First-principles data

Compound; Symmetry; observed; Method; Result
BiSbPoS2; P21/c, monoclinic; -; r2SCAN+rVV10; "D_calc 6.85 g/cm³; atomisation energy per atom 3.03 eV/atom"
K3Ag3BiSb; R3m, rhombohedral; -; DFT (r2SCAN); "D_calc 5.07 g/cm³; energy relative to competing phases 1 meV atom⁻¹; atomisation energy per atom 2.38 eV/atom"
U2Os3Si; P63/mmc, hexagonal; -; DFT (r2SCAN); "D_calc 17.58 g/cm³; energy relative to competing phases -20 meV atom⁻¹; atomisation energy per atom 7.08 eV/atom; N(EF) 1.00 per eV per atom"
M-type yttrium orthotantalate; -; YTaO4 (phase not stated): density = 7.5 g/cm³ (Nb-activated phosphor); DFT (r2SCAN); "D_calc 7.54 g/cm³; energy relative to competing phases -62 meV atom⁻¹; atomisation energy per atom 7.47 eV/atom"
TlCrCl3; Cc, monoclinic; -; r2SCAN+U; "D_calc 4.69 g/cm³; energy relative to competing phases -6 meV atom⁻¹"
germanium tetrahydride; I41, tetragonal; -; r2SCAN+rVV10; "D_calc 2.67 g/cm³; energy relative to competing phases 180 meV atom⁻¹; atomisation energy per atom 2.50 eV/atom"
ZnCo2Mn2S5; P3m1, trigonal; -; r2SCAN+rVV10; "D_calc 3.89 g/cm³; energy relative to competing phases 30 meV atom⁻¹; atomisation energy per atom 4.20 eV/atom"
MnAgAs; P-62m, hexagonal; -; DFT (r2SCAN); "D_calc 7.44 g/cm³; atomisation energy per atom 3.12 eV/atom; N(EF) 0.194 per eV per atom"
KEuS2; R-3m; -; DFT (PBE); "D_calc 3.82 g/cm³; energy relative to competing phases -63 meV atom⁻¹; atomisation energy per atom 3.86 eV/atom; N(EF) 1.11 per eV per atom"
PbCl4; P21/m; -; DFT (PBE); "D_calc 3.35 g/cm³; energy relative to competing phases -6 meV atom⁻¹; atomisation energy per atom 2.46 eV/atom"
LiMgF3; R3c, rhombohedral; -; DFT (r2SCAN); "D_calc 2.97 g/cm³; atomisation energy per atom 4.74 eV/atom"
Li2ZnSi; F-43m, cubic; -; DFT (PBE); "D_calc 3.23 g/cm³; atomisation energy per atom 2.49 eV/atom"
9R-cesium nickel trifluoride; -; -; r2SCAN+U; "D_calc 5.09 g/cm³; energy relative to competing phases -10 meV atom⁻¹"
cuprous aluminum chloride; P-42c, tetragonal; -; r2SCAN+rVV10; "D_calc 2.75 g/cm³; energy relative to competing phases 7 meV atom⁻¹; atomisation energy per atom 3.63 eV/atom"
Rb2Ca2O3(O2)5; Pm, monoclinic; -; DFT (r2SCAN); "D_calc 3.01 g/cm³; energy relative to competing phases 48 meV atom⁻¹; atomisation energy per atom 3.56 eV/atom"
ThSbO; C2/m, monoclinic; -; DFT (r2SCAN); "D_calc 9.33 g/cm³; atomisation energy per atom 6.19 eV/atom; N(EF) 0.04 per eV per atom"
BaFe2O4; I422; BaFe2O4 (hexagonal, P63/mmc): density = 4.78 g/cm³ (298 K, X-ray); DFT (PBE); "D_calc 4.63 g/cm³; energy relative to competing phases 161 meV atom⁻¹; atomisation energy per atom 5.16 eV/atom"
SrAgO2; P4/mmm, tetragonal; -; DFT (r2SCAN); "D_calc 6.37 g/cm³; energy relative to competing phases -6 meV atom⁻¹; N(EF) 0.15 per eV per atom"
RbTl4Cl5; P21, monoclinic; -; DFT (r2SCAN); "D_calc 5.53 g/cm³; energy relative to competing phases 32 meV atom⁻¹; atomisation energy per atom 2.91 eV/atom"
Cu2FeS4; P-42m, tetragonal; -; DFT (PBE); "D_calc 3.22 g/cm³; energy relative to competing phases 152 meV atom⁻¹; atomisation energy per atom 3.65 eV/atom"
Sr2BN2Cl; R-3m; Sr2BN2Cl (orthorhombic): density = 3.501 g/cm³ (X-ray density); r2SCAN+rVV10; "D_calc 3.39 g/cm³; energy relative to competing phases -20 meV atom⁻¹; atomisation energy per atom 5.27 eV/atom"
Li2CaC; Fm-3m, cubic; -; r2SCAN+rVV10; "D_calc 2.31 g/cm³; atomisation energy per atom 2.83 eV/atom"
LiLa4CoO8; C2/m, monoclinic; -; r2SCAN+U; "D_calc 6.88 g/cm³; energy relative to competing phases -2 meV atom⁻¹"
Cu2ZnPdO4; C2/c, monoclinic; -; DFT (r2SCAN); "D_calc 6.60 g/cm³; atomisation energy per atom 3.98 eV/atom"
Rb2HfO3; C2/m; -; r2SCAN+rVV10; "D_calc 6.64 g/cm³; energy relative to competing phases 85 meV atom⁻¹; atomisation energy per atom 5.48 eV/atom"
Na2ZnAs; Cmcm, orthorhombic; -; DFT (PBE); "D_calc 3.37 g/cm³; energy relative to competing phases 121 meV atom⁻¹; atomisation energy per atom 1.82 eV/atom; N(EF) 0.39 per eV per atom"
La2Cu2O5; Pbam, orthorhombic; -; DFT (r2SCAN); "D_calc 7.21 g/cm³; energy relative to competing phases 11 meV atom⁻¹; atomisation energy per atom 5.71 eV/atom"
Cs4Fe3O6(O2)3; P-1; -; r2SCAN+U; "D_calc 3.91 g/cm³; energy relative to competing phases 52 meV atom⁻¹; N(EF) 0.28 per eV per atom"
MnThI6; R-3, rhombohedral; -; r2SCAN+U+rVV10; "D_calc 5.46 g/cm³; energy relative to competing phases 62 meV atom⁻¹"
Pd7As2Te2; Imm2; -; DFT (r2SCAN); "D_calc 9.86 g/cm³; atomisation energy per atom 3.81 eV/atom; N(EF) 0.45 per eV per atom"
defect chalcopyrite mercury gallium sulfide; -; density = 4.95 g/cm³ (direct experimental density, not x-ray); DFT (r2SCAN); "D_calc 4.85 g/cm³; energy relative to competing phases -28 meV atom⁻¹; atomisation energy per atom 3.24 eV/atom"
CoFe2SiN4; I-42m; -; DFT (r2SCAN); "D_calc 5.02 g/cm³; energy relative to competing phases 58 meV atom⁻¹; atomisation energy per atom 5.14 eV/atom"